Simulation summary

We ran r2SCAN+rVV10 on C6 Sc7 Y1 (No. 146) and found that its net moment is 0.0 μB/atom.
When PtHf8As4Te8 (R-3m) is calculated with DFT-r2SCAN, the net moment is 0.0 μB/atom.
When caesium chromate (No. 164) is calculated with r2SCAN+U, the net moment is 0.0 μB/atom.
When N4 Si2 W1 (No. 11) is calculated with DFT-r2SCAN, the net moment is 0.0 μB/atom.